Calculated properties

## ScGa (Pnma, #62), on the lattice of ScSi
LDA (VWN) results
calculated band gap: 0.0 eV

## Pb3SnSeSTe2 (Cm, #8)
HSE06 results
energy relative to the Pm order with 40% unlike pairs: -1.756 meV/atom